compound	case	functional	remark	result
gas-phase dissociative electron attachment e⁻ + W(CO)4(NCMe) → W(CO)3(NCMe)⁻ + CO	NCMe: acetonitrile	ωB97M-V//ωB97X-D3(BJ)	not checked against measurements	thermochemical threshold at 0 K 0.20 eV
gaseous NbOBr⁻	quartet, anion of: bromooxoniobium	ωB97X-D3(BJ)	-	harmonic vibrational frequency of mode 1 of 3 (ascending order) 112 cm^-1; harmonic vibrational frequency of mode 2 of 3 (ascending order) 228 cm^-1; harmonic vibrational frequency of mode 3 of 3 (ascending order) 954 cm^-1